HNEt2 adsorbed on hydroxylated α-Al2O3(0001), with 15.3 bridging OH per nm², coverage 0.73 per nm², intact by r²SCAN+rVV10 (remark: not checked against measurements) → adsorption energy (negative if bound) -0.73 eV
gaseous TiCl2Br, name: bromodichlorotitanium by ωB97M-V//ωB97X-D3(BJ) (remark: not checked against measurements) → vertical electron affinity 1.81 eV, adiabatic electron affinity 2.28 eV, anion vertical detachment energy 2.72 eV
the gas-phase dissociation Ru(O)H2 → Ru(O)H + H by CCSD(T)//ωB97X-D3(BJ) (remark: not checked against measurements; some of this molecule's thresholds have a large triples correction) → bond dissociation energy at 0 K 2.78 eV
a-Si₃N₄ with 4.3 NH₂/nm² and 4.3 NH/nm², bis(cyclopentadienyl)dimethylhafnium adsorbed on a full inhibitor layer of butanal (bound by butanal → C4H8O*; 0.9 per nm²), 1.16 nm² cell by transition-state theory on r²SCAN+rVV10 (remark: not checked against measurements; one patch of a glass that a learned potential made; the slab has a lower form; with estimated vibrations) → Arrhenius activation energy of molecular desorption (250 °C) 0.78 eV, log10 of the prefactor of molecular desorption in s⁻¹ (250 °C) 17.8, log10 of the rate constant of molecular desorption in s⁻¹ (150 °C) 8.5, log10 of the rate constant of molecular desorption in s⁻¹ (250 °C) 10.3, log10 of the rate constant of molecular desorption in s⁻¹ (350 °C) 11.5
neutral aqueous hydrolysis of Sc(OH)F(H₂O)–OSc(OH)₂(H₂O) (a cluster mimicking Sc₂O₃) at the Sc–O bond, 3 further explicit waters, in pure water, hydrolysis by ωB97M-V/SMD//B3LYP-D4 (remark: this method missed its lab check; the change with temperature is unreliable; the metal has fewer neighbors than in many solids, so may react far more easily than its film; the metal may hold too few waters; ωB97M-V's barriers on metals are below measured ones; forms with a further bridge, which can be much lower, were left out) → Gibbs energy barrier at 80 °C (largest rise from the reactants or any minimum reached first) 48.2 kJ/mol, log10 of the Eyring rate per bond in s⁻¹ (80 °C, in pure water) 5.7, Gibbs energy barrier at 160 °C (largest rise from the reactants or any minimum reached first) 49.4 kJ/mol, log10 of the Eyring rate per bond in s⁻¹ (160 °C, in pure water) 7.0
cyclo[C(CH₂CH₃)(SiH₃)CHCHCHCH] adsorbed on the mixed Ru/Si-terminated (110) surface of CsCl-type RuSi by rev-vdW-DF2 (remark: this method missed its lab check on binding energies) → harmonic free energy of adsorption at 10 Pa (200 °C) -0.98 eV, harmonic free energy of adsorption at 10 Pa (300 °C) -0.65 eV, harmonic free energy of adsorption at 10 Pa (400 °C) -0.34 eV
amorphous oxide with a metal composition of In:Ga:Zn = 5:1:3, O atom (bonded to 1 In and 3 Zn; 2.88 Å from the defect) at an O vacancy (charge 0; the missing O was bonded to 2 In and 2 Zn; nearest metals In at 1.4 Å, Zn at 1.8 Å, Zn at 2.6 Å, In at 2.6 Å and Zn at 3.1 Å) by LAK on r²SCAN geometries (remark: such values missed their lab check; a learned potential made the glass) → quadrupole coupling C_Q of ¹⁷O -1.52 MHz
amorphous oxide with a metal composition of In:Ga:Zn = 10:1:1, In atom (bonded to 5 O; 3.08 Å from the defect) at an O vacancy (charge +2; the missing O was bonded to 3 In; nearest metals In at 1.7 Å, In at 2.3 Å, In at 2.4 Å, In at 3.1 Å and In at 3.3 Å) by r2SCAN (remark: not checked against measurements; a learned potential made the glass; includes a lasting rearrangement of the glass; without the cell's charged background, about 0.2 eV higher per unit of positive charge; with the core hole its sign may differ) → initial-state In 1s binding-energy shift (relative to its element's mean in the defect-free film) 0.32 eV, initial-state In 1s binding-energy shift (relative to the same atom without the defect) 0.28 eV
H₂S adsorption complex on clean Ti(0001), coverage 0.84 per nm², intact by RPBE (remark: the slab's magnetism is unchecked; at best metastable, as a reacted form is lower in r2SCAN+rVV10) → shortest bond from adsorbate S to surface Ti 2.51 Å
bulk solid phase of ZrF₄ in C2/c, etch reaction ZrF4(s) + 3 HCl(g) → ZrFCl3(g) + 3 HF(g) by ωB97M-V//r²SCAN+rVV10 (remark: only r2SCAN+rVV10 has a lab check's verdict) → overall reaction energy per atom removed 3.28 eV
bixbyite indium oxide in #206, substitutional calcium on the indium site (Ca_In), charge +1, spin 1, on the In site with 6 O at a mean 2.18 Å, about Ci symmetry, nucleus: In with 6 O at 2.14 to 2.20 Å, 2.15 Å from the atom with the most spin, mean of 2 alike by r²SCAN on HSE06 geometries (remark: a lower, rearranged state exists) → quadrupole coupling eQVzz/h of ¹¹⁵In -76.2 MHz, net spin on the atom (in its Voronoi cell) -0.009 electrons
bare Si(100) in the p(2×2) buckled-dimer reconstruction, surface Si atom (bonded to 3 Si, and to S of the adsorbate; 0.2 Å below the adsorbate-free surface's top heavy atom) beside reacted H2S (split into SH (on Si) and H (on Si)), coverage 0.85 per nm² by r²SCAN on r²SCAN+rVV10 geometries (remark: other products may be lower) → Bader charge of Si (ground state) 0.62 e, Bader charge of Si (with the core hole, counting its charge) -0.68 e
bare Mo(110) surface, C atom (bonded to 3 H and In; one of 2 alike) of intact adsorbed InMe3, coverage 0.89 per nm² by RPBE ΔSCF on r²SCAN+rVV10 geometries (remark: not checked against measurements; partly dissociated, with a bond stretched by over 18%; at best metastable, as a reacted form is lower) → core-level C 1s binding-energy shift (relative to C bonded to 3 H and In in gaseous InMe3, after adding the adsorbate-free surface's work function) -1.86 eV
2H-molybdenum disulfide, substitutional fluorine on the sulfur site (F_S), 2H polytype, at the measured lattice, charge -1, atom: Mo with 5 S at 2.34 to 2.40 Å and 1 F at 2.88 Å, 2.9 Å from the defect by PBEsol ΔSCF on r²SCAN geometries (remark: such values missed their lab check, which had only other elements) → core-level Mo 3d binding-energy shift (relative to the perfect crystal) -1.22 eV
gas-phase dissociative electron attachment e⁻ + Ga(C5Me5)Me2 → Ga(C5Me5)Me⁻ (rearranged) + CH3 by PBE0-D3(BJ)//ωB97X-D3(BJ) (remark: not checked against measurements) → thermochemical threshold energy at 0 K 1.58 eV
amorphous HfO2 with 6.7 OH per nm², reaction [C5H7O2]* + Ru(tmm)(CO)3 → [C5H7O2]Ru(tmm)(CO)2* + CO (Ru(tmm)(CO)3 = tricarbonyl(trimethylenemethane)ruthenium) at a full inhibitor layer of acetylacetone (enol) (bound by Hacac + OH* → C5H7O2* + H2O; 3.3 per nm²), less one molecule per cell,, 1.19 nm² cell by r²SCAN+rVV10 (remark: not checked against measurements; an unconfirmed saddle; one patch of a glass that a learned potential made) → transition-state energy (relative to the separated reactants) 1.64 eV, activation barrier (from the adsorbed state) 2.16 eV